Computed values

| crystal | space group | method | total magnetic moment per atom [μB/atom] |
|---|---|---|---|
| Zn₂SnSbAsTe | P3m1, #156 | r2SCAN+rVV10 | 0.00 |